First-principles data

According to HSE06, an O vacancy with added H near the interface of amorphous Al2O3 on β-Ga2O3(-201) (1.1 Å into the β-Ga2O3 from interface 1) (remark: one site in one model; the passivant doesn't stay bonded at the defect; its depth differs with its charge; not checked against measurements) has a binding energy (positive if bound) relative to interstitial H 4.3 Å into the β-Ga2O3 (Fermi level at the VBM of β-Ga2O3) of 0.15 eV and a binding energy (positive if bound) relative to interstitial H 4.3 Å into the β-Ga2O3 (Fermi level at mid-gap of β-Ga2O3) of 0.15 eV.